Formula	Symmetry	System	Theory	Remark	Result
AlCo2Si2	P-3m1	Ti_{Al} center, 1 in every 6 substituted	r2SCAN	-	unit cell dimension a 3.908 angstrom; unit-cell edge length c 4.591 angstrom; average bond length at the dopant site (6 nearest neighbors) 2.378 angstrom; volume change per atom 0.907 %
Mo2S2SeTe	Pm	-	r2SCAN	doubtful: it includes the strain energy of another functional's geometry	heat of formation -0.74 eV per atom
SrZnSn2	P21/m	Ga substituting for Zn, 25% Ga	LDA	-	average DOS within approximately ±0.4 eV of the Fermi level 0.255 states/eV per atom
Ga2CuAsSe2(110) surface	Cmc21	thickness t = 11.9 Å	r2SCAN+D3(BJ)-ATM	-	CBM depth below vacuum 3.88 eV